Calculated properties

| Crystal | Symmetry | System | experimental value | Theory | Result |
|---|---|---|---|---|---|
| rock-salt zirconium carbide | #225 | (001) surface plane, t_film = 11.8 Å | - | PBEsol | average DOS within approximately ±0.2 eV of the Fermi level 0.170 states/eV per atom |
| HgSbSe2S | - | freestanding sheet | - | PBEsol+D3 | E_vac − E_VBM 5.5 eV |
| LiF (lithium fluoride) | - | (001) surface plane, t_film = 10.0 Å | LiF (Fm-3m): ionisation energy 12 eV (approximate value, top of F 2p valence band) | PBE | E_vac − E_VBM 7.5 eV |
| InCu2Sb | #187 | (11-20) surface plane, t_film = 6.3 Å | - | PET-OMat-S (machine-learned potential) | E_surf 0.8 J m-2 |
| S (sulfur) | #152 | - | S (rhombic α, Fddd): density 2.07 g/cm³ (293 K) | PBE+D3(BJ) | lattice parameter c 4.411 Å; D_calc 2.232 g/cc; average nearest-neighbor distance 2.077 Å; average distance between S and its 2 nearest neighbours 2.077 Å |
| α-platinum dioxide | #164 | freestanding sheet, 3 ML | - | r2SCAN | harmonic mean of the directional hole effective masses 2.052 m₀ |
| ordered Hg0.5Zn0.5Te | #160 | point defect Te_Zn (q = 0), periodic cell with 28 atoms | - | PBEsol | mean outward relaxation of the nearest neighbours around the defect 0.271 Å; maximum change in position of a host atom 0.416 Å |
| ordered Ga0.2Al0.8As0.4P0.6 | #1 | - | - | SevenNet-l3i5+D3(BJ) (machine-learned potential) | mean atomic volume 21 Å³/atom |
| ordered Hf0.5Zr0.5O2 | #88 | point defect V_Zr (q = 0), relative to the pure elements, supercell of 24 atoms | - | SevenNet-0 (machine-learned potential) | formation energy E_f 15.2 eV |
| ordered In0.25Ga0.75As | #215 | point defect Si_As, 12.5% Si doping | In0.25Ga0.75As (alloy, F-43m): band gap 1.18 eV (film, strained on GaAs, optical measurement) | r2SCAN | calculated max. energy gap near EF 0.396 eV; calculated occupied-unoccupied gap 0.000 eV |
| FePd (iron palladium) | #166 | (11-20) surface plane, t_film = 4.0 Å | - | LDA | magnetic moment 1.7 μ_B/atom |
| MgScB4 | #47 | point defect Li_Mg, site fraction 1/4 | - | PBE | average DOS within approximately ±0.4 eV of the Fermi level 0.190 states/eV per atom |